Calculated properties

We ran r2SCAN meta-GGA on an O atom (bonded to 2 In and 1 Ga; 3.28 Å from the defect) at an O vacancy holding one H (charge -1; as H on metal; the missing O was bonded to 3 In and 1 Ga; nearest metals In at 1.6 Å, Ga at 1.7 Å, In at 2.4 Å, In at 2.4 Å and Ga at 3.6 Å) in amorphous oxide of In and Ga in the atomic ratio 1:1 (remark: not checked against measurements; a learned potential made the glass; metals trap two of the electrons, and in HSE06 such forms are almost never as stable as charge +1; without the cell's charged background, about 0.2 eV higher per unit of positive charge; with the core hole its sign may differ) and found that its O 1s binding energy shift in the initial-state approximation, relative to the O mean in the pristine film is -0.51 eV and its ΔEB(O 1s, initial state) with respect to the same site in the defect-free cell is -0.27 eV.

We ran r2SCAN meta-GGA on an O atom (bonded to 3 In; to 4 In without the defect; 3.28 Å from the defect) at interstitial H (charge -1; as a hydroxyl; nearest metals Zn at 2.4 Å, In at 2.5 Å, Zn at 2.7 Å, In at 2.8 Å and In at 3.0 Å) in In-Ga-Zn oxide (amorphous, 4:1:1 metal atomic ratio) (remark: not checked against measurements; a learned potential made the glass; it may ionize in a larger cell; metals trap two of the electrons, and in HSE06 such forms are almost never as stable as charge +1; without the cell's charged background, about 0.2 eV higher per unit of positive charge; with the core hole its sign may differ) and found that its O 1s binding energy shift in the initial-state approximation, relative to the O mean in the pristine film is 0.04 eV and its ΔEB(O 1s, initial state) with respect to the same site in the defect-free cell is -0.27 eV.

When an O atom (bonded to 4 Zn; 2.59 Å from the defect) at an O vacancy holding one H (charge +1; as H on metal; the missing O was bonded to 4 Zn; nearest metals Zn at 1.9 Å, Zn at 2.0 Å, Zn at 2.2 Å, Zn at 2.3 Å and Zn at 2.7 Å) in amorphous oxide of In and Zn in the atomic ratio 1:5 is calculated with r2SCAN meta-GGA (remark: not checked against measurements; a learned potential made the glass; without the cell's charged background, about 0.2 eV higher per unit of positive charge; with the core hole its sign may differ), the O 1s binding energy shift in the initial-state approximation, relative to the O mean in the pristine film is 0.20 eV and the ΔEB(O 1s, initial state) with respect to the same site in the defect-free cell is 0.14 eV.

We ran r2SCAN meta-GGA on an O atom (bonded to 3 In and 1 Zn; 2.81 Å from the defect) at interstitial H (charge -1; as H on metal; nearest metals Zn at 1.8 Å, In at 1.9 Å, In at 2.9 Å, In at 3.3 Å and In at 3.4 Å) in amorphous In-Ga-Zn oxide (In:Ga:Zn = 10:1:1) (remark: not checked against measurements; a learned potential made the glass; the structure isn't a minimum in HSE06; usually not the lowest form at this charge; without the cell's charged background, about 0.2 eV higher per unit of positive charge; with the core hole its sign may differ) and found that its O 1s binding energy shift in the initial-state approximation, relative to the O mean in the pristine film is 0.03 eV and its ΔEB(O 1s, initial state) with respect to the same site in the defect-free cell is -0.04 eV.

When an O atom (bonded to 2 Ga and 1 Zn; 2.76 Å from the defect) at interstitial H (charge -1; as a hydroxyl; nearest metals Zn at 2.4 Å, Ga at 2.6 Å, Zn at 2.6 Å, Ga at 2.6 Å and Zn at 3.0 Å) in amorphous oxide of Ga and Zn in the atomic ratio 1:2 is calculated with r2SCAN meta-GGA (remark: not checked against measurements; a learned potential made the glass; metals trap two of the electrons, and in HSE06 such forms are almost never as stable as charge +1; without the cell's charged background, about 0.2 eV higher per unit of positive charge; with the core hole its sign may differ), the O 1s binding energy shift in the initial-state approximation, relative to the O mean in the pristine film is 0.33 eV and the ΔEB(O 1s, initial state) with respect to the same site in the defect-free cell is -0.38 eV.

We ran r2SCAN meta-GGA on an O atom (bonded to 3 In and 1 Ga; 3.00 Å from the defect) at interstitial H (charge -1; as a hydroxyl; nearest metals In at 2.6 Å, In at 2.6 Å, In at 2.7 Å, In at 2.7 Å and In at 3.1 Å) in amorphous oxide of In and Ga in the atomic ratio 3:1 (remark: not checked against measurements; a learned potential made the glass; metals trap two of the electrons, and in HSE06 such forms are almost never as stable as charge +1; includes a lasting rearrangement of the glass; without the cell's charged background, about 0.2 eV higher per unit of positive charge; with the core hole its sign may differ) and found that its O 1s binding energy shift in the initial-state approximation, relative to the O mean in the pristine film is 0.25 eV and its ΔEB(O 1s, initial state) with respect to the same site in the defect-free cell is 0.08 eV.

When an O atom (neighbours Ga at 1.88 Å (which has 4 O), Ga at 1.94 Å (5 O), Ga at 1.96 Å (4 O); 3.22 Å from the defect) at an O vacancy holding one H (charge +1; as H on metal; the missing O was bonded to 1 In and 2 Ga; nearest metals Ga at 1.8 Å, Ga at 2.2 Å, In at 3.3 Å, In at 3.4 Å and Ga at 3.5 Å) in In-Ga-Zn oxide (amorphous, 1:2:1 metal atomic ratio) is calculated with r2SCAN meta-GGA (remark: not checked against measurements; a learned potential made the glass; without the cell's charged background, about 0.2 eV higher per unit of positive charge; with the core hole its sign may differ), the O 1s binding energy shift in the initial-state approximation, relative to the O mean in the pristine film is 0.71 eV and the ΔEB(O 1s, initial state) with respect to the same site in the defect-free cell is 0.76 eV.

When an O atom (bonded to 3 In and 1 Ga; 3.23 Å from the defect) at interstitial H (charge -1; as H on metal; nearest metals In at 1.9 Å, Ga at 1.9 Å, Zn at 2.6 Å, Ga at 2.8 Å and Zn at 3.1 Å) in In-Ga-Zn oxide (amorphous, 1:4:1 metal atomic ratio) is calculated with r2SCAN meta-GGA (remark: not checked against measurements; a learned potential made the glass; usually not the lowest form at this charge; includes a lasting rearrangement of the glass; without the cell's charged background, about 0.2 eV higher per unit of positive charge; with the core hole its sign may differ), the O 1s binding energy shift in the initial-state approximation, relative to the O mean in the pristine film is 0.02 eV and the ΔEB(O 1s, initial state) with respect to the same site in the defect-free cell is 0.08 eV.

When an O atom (bonded to 3 In and 1 Zn; to 3 In without the defect; 3.08 Å from the defect) at an O vacancy holding two H (charge +2; as one H on metal and a hydroxyl; the missing O was bonded to 3 In and 1 Zn; nearest metals Zn at 1.7 Å, In at 2.0 Å, In at 2.6 Å, In at 3.0 Å and In at 3.6 Å) in amorphous oxide of In and Zn in the atomic ratio 1:3 is calculated with r2SCAN meta-GGA (remark: not checked against measurements; a learned potential made the glass; without the cell's charged background, about 0.2 eV higher per unit of positive charge; with the core hole its sign may differ), the O 1s binding energy shift in the initial-state approximation, relative to the O mean in the pristine film is -0.22 eV and the ΔEB(O 1s, initial state) with respect to the same site in the defect-free cell is 0.30 eV.

We ran r2SCAN meta-GGA on an O atom (bonded to 3 Ga; 3.97 Å from the defect) at an O vacancy holding one H (charge +1; as H on metal; the missing O was bonded to 2 Ga and 1 Zn; nearest metals Ga at 1.9 Å, Zn at 2.0 Å, Ga at 2.5 Å, Ga at 2.5 Å and Zn at 3.5 Å) in amorphous Ga-Zn oxide (Ga:Zn = 2:1) (remark: not checked against measurements; a learned potential made the glass; includes a lasting rearrangement of the glass; without the cell's charged background, about 0.2 eV higher per unit of positive charge; with the core hole its sign may differ) and found that its O 1s binding energy shift in the initial-state approximation, relative to the O mean in the pristine film is 0.17 eV and its ΔEB(O 1s, initial state) with respect to the same site in the defect-free cell is 0.26 eV.

We ran r2SCAN meta-GGA on an O atom (bonded to 3 In; 2.62 Å from the defect) at an O vacancy holding one H (charge -1; as H on metal; the missing O was bonded to 3 In and 1 Zn; nearest metals In at 1.8 Å, In at 2.2 Å, Zn at 2.2 Å, In at 2.3 Å and Zn at 3.7 Å) in In-Ga-Zn oxide (amorphous, 2:1:2 metal atomic ratio) (remark: not checked against measurements; a learned potential made the glass; it may ionize in a larger cell; metals trap two of the electrons, and in HSE06 such forms are almost never as stable as charge +1; without the cell's charged background, about 0.2 eV higher per unit of positive charge; with the core hole its sign may differ) and found that its O 1s binding energy shift in the initial-state approximation, relative to the O mean in the pristine film is -0.42 eV and its ΔEB(O 1s, initial state) with respect to the same site in the defect-free cell is 0.17 eV.

When an O atom (bonded to 3 Ga; 3.90 Å from the defect) at an O vacancy (charge 0; the missing O was bonded to 3 Ga; nearest metals Ga at 1.5 Å, Ga at 1.7 Å, Ga at 2.4 Å, Ga at 3.1 Å and Ga at 3.4 Å) in amorphous oxide of Ga and Zn in the atomic ratio 5:1 is calculated with r2SCAN meta-GGA (remark: not checked against measurements; a learned potential made the glass; with the core hole its sign may differ), the O 1s binding energy shift in the initial-state approximation, relative to the O mean in the pristine film is 0.45 eV and the ΔEB(O 1s, initial state) with respect to the same site in the defect-free cell is 0.09 eV.